First-principles data

Calculations on a single B-step kink (close-packed step, triangular microfacet) on (111) of aluminum (Al) (space group Fm-3m, #225) (unreconstructed, from the vicinal (9 11 5) surface with kinks 7.1 Å apart and terraces 8.2 Å wide, for the Al atom with 8 neighbours within 3.41 Å) with DFT (PBEsol) yield a displacement Δz from the ideal bulk site along the outward normal of the vicinal surface of 0.00 Å and an average relative bond-length change Δd/d_bulk of -0.3 %. Calculations on a kink in the {100}-microfaceted close-packed step (A step) on the (111) surface of nickel (Ni) (space group Fm-3m, #225) (unreconstructed, from the vicinal (9 7 13) surface with kinks 6.1 Å apart and terraces 8.2 Å wide, for the Ni atom with 7 neighbours within 2.94 Å) with DFT (PBEsol) yield a displacement Δz from the ideal bulk site along the outward normal of the vicinal surface of -0.12 Å, an average relative bond-length change Δd/d_bulk of -2.1 %, an εd − EF (occupied states only) of -1.70 eV and an atomic magnetic moment of 0.74 μB. With DFT (PBEsol), we obtain for the step edge parallel to [01-1] (vicinal tilt toward (111)) between (211) terraces of tungsten (W) (space group Im-3m, #229) (unreconstructed, one layer high, from the vicinal (855) surface with terraces 11.8 Å wide, mean over the W atoms with 8 neighbours within 3.28 Å) a displacement Δz from the ideal bulk site along the outward normal of the vicinal surface of -0.17 Å, an average relative bond-length change Δd/d_bulk of -2.9 % and an εd − EF (occupied states only) of -2.25 eV. With DFT (r2SCAN), we obtain for the (10-11) surface plane of vanadium disilicide (VSi2) (space group P6222, #180) (C40 structure, 16.7 Å slab, relaxed in the 1×1 cell, a corrugated cut whose sides interlock by 0.03 Å, with Si outermost on both sides, for the V atom 1.05 Å below the outermost atom) (remark: r2SCAN probably overstates the clean faces' magnetism) an out-of-plane displacement Δz from the bulk site (positive outward) of -0.03 Å, a lateral atomic relaxation from the bulk-truncated position of 0.10 Å, a net Bader charge of 0.88 e and a closest V-Si contact of 2.44 Å. With DFT (r2SCAN), we obtain for the (210) surface plane of zirconium carbide (ZrC) (space group Fm-3m, #225) (15.8 Å slab, relaxed in the 1×1 cell, cut between atomic planes 1.05 Å apart, with Zr and C outermost on both sides, for the C atom 0.99 Å below the outermost atom) an out-of-plane displacement Δz from the bulk site (positive outward) of -0.05 Å, a lateral atomic relaxation from the bulk-truncated position of 0.10 Å, a net Bader charge of -1.87 e and a closest C-Zr contact of 2.108 Å. Calculations on the [0001]-oriented step edge on the (10-10) face of cobalt (Co) (space group P63/mmc, #194) (unreconstructed, terrace ending in a close pair of planes, one layer high, from the vicinal (6-1-50) surface with terraces 13.5 Å wide, second lowest-energy edge termination in PBEsol, whose least coordinated atom is Co with 5 neighbours, mean over the Co atoms with 10 neighbours within 2.92 Å) with DFT (PBEsol) yield a displacement Δz from the ideal bulk site along the outward normal of the vicinal surface of 0.02 Å, an average relative bond-length change Δd/d_bulk of -0.3 %, an εd − EF (occupied states only) of -2.11 eV and an atomic magnetic moment of 1.66 μB. With DFT (r2SCAN), we obtain for the (111) surface of CoAl (space group Pm-3m) (16.3 Å slab, relaxed in the 1×1 cell, cut between atomic planes 0.81 Å apart, with Al outermost on one side and Co on the other, on the side cut with Co outermost, for the Al atom 0.64 Å below the outermost atom) an out-of-plane displacement Δz from the bulk site (positive outward) of 0.02 Å, a lateral atomic relaxation from the bulk-truncated position of 0.00 Å, a net Bader charge of 1.68 e and a closest Al-Co contact of 2.389 Å.